Ra3Fe4O9 [Im-3] by r²SCAN+U -> cell volume per atom 19 Å^3/atom
Ba3ScRhBi4 [Cm] by DFT (r2SCAN) -> cell volume per atom 35 Å^3/atom
ScGa2N3 [P3m1], treated as non-magnetic by DFT (r2SCAN) -> cell volume per atom 10 Å^3/atom
Bi2UO6 [C2/m] by DFT (r2SCAN) -> cell volume per atom 15 Å^3/atom